DFT results

Formula	Space group	System	Method	Remark	Isotropic ⁷³Ge hyperfine coupling a [MHz]	Axial ⁷³Ge hyperfine coupling b (A∥ = a + 2b) [MHz]
Ge	-	point defect V_Ge, at the measured lattice, charge -1, spin 1/2, about Cs symmetry, nucleus: Ge with 4 Ge at 2.46 to 2.53 Å, 5.75 Å from the atom with the most spin	PBEsol on HSE06 geometries	probably depends on the cell's size; sensitive to the k-mesh; the isotropic part lacks core polarization	-10.2	-1.33
rutile GeO2	P42/mnm	vacancy of Ge next to interstitial H, charge -2, spin 1/2, about Cs symmetry, nucleus: Ge with 6 O at 1.86 to 1.92 Å, 1.92 Å from the atom with the most spin	DD-PBE0 on HSE06 geometries	the isotropic part lacks core polarization	10.4	0.27
zinc blende SiGe	-	V_Ge–V_Si center, an ordered alloy, charge -2, spin 1, about Cs symmetry, nucleus: Ge with 3 Si at 2.41 to 2.44 Å, 3.41 Å from the atom with the most spin	HSE06 hybrid DFT	the isotropic part lacks core polarization	-115	-5.30